{"formula": "Sc3Sn4B", "sg": "I-4m2", "xc": "r²SCAN", "magnetic moment [μB per atom]": 0.00}
{"formula": "O₆SeSr₂Zn", "sg": "P2₁", "xc": "r²SCAN", "magnetic moment [μB per atom]": 0.00}
{"formula": "silicon(II) oxide (SiO)", "sg": "P222₁", "xc": "r²SCAN", "magnetic moment [μB per atom]": 0.00}
{"formula": "cobalt monosulfide (CoS)", "sg": "P4₂/mnm", "xc": "r²SCAN", "magnetic moment [μB per atom]": 0.00}
{"formula": "rhombohedral nickel subselenide", "sg": "R32", "xc": "r²SCAN", "magnetic moment [μB per atom]": 0.00}
{"formula": "GdIrO₃", "sg": "Imma", "xc": "r²SCAN", "remark": "the magnetic order is undecided", "magnetic moment [μB per atom]": 0.20}
{"formula": "Bi₂CoO₅", "sg": "P2₁", "xc": "r2SCAN+U+rVV10", "magnetic moment [μB per atom]": 0.00}
{"formula": "BFeRe₂", "sg": "P6₃/mmc", "xc": "r²SCAN", "magnetic moment [μB per atom]": 0.00}